Calculated properties

Ti5Sn3 [No. 193], yttrium replacing titanium (15-fold site), 1 of 20 replaced; PBEsol; mean density of states in a window of roughly ±0.4 eV centred on EF 0.896 states/eV per atom
HfCoSi(0 0 1) slab [No. 62], slab thickness = 10.5 Å; r2SCAN+rVV10+SOC; mean density of states in a window of roughly ±0.2 eV centred on EF 0.810 states/eV per atom
KAg3ZrSe2S2 [No. 35]; LAK; calculated Eg 1.7 eV
ordered In0.75Al0.25P0.25Sb0.75 [No. 25], neutral phosphorus interstitial, 32-atom cell, μi = μi(pure element); r2SCAN; formation energy E_f 1.8 eV
TaRu2Ge, (100) slab, ≈8-Å-thick layer with the outermost Ru substituted by Fe, indices in the ordered crystal's lattice basis; LDA; total magnetic moment per atom 0.4 μB/atom
ordered AlP0.6As0.4(0 1 0) slab [No. 8], slab thickness = 7.8 Å; PBEsol+D3(BJ) (remark: doubtful: it includes the strain energy of another functional's geometry); surface energy γ 1.2 J m⁻²
CaBi, (10-10) slab, approx. thickness 13 Å, Mg instead of the outermost Ca; rev-vdW-DF2; calculated Eg 0.0 eV
SrCuTeO6 [No. 149], neutral lithium at an interstitial site, 27 atoms per supercell; PBEsol+U; mean density of states in a window of roughly ±0.4 eV centred on EF 0.227 states/eV per atom; near-EF spin polarization 87.37 %; total spin moment ms of the cell 4.001 Bohr magnetons; highest spin magnetic moment among all atomic sites 0.651 Bohr magnetons